First-principles data

orthorhombic SrHfO3 (space group Pnma, No. 62), (0 0 1) face by r2SCAN → ionization potential 6.01 eV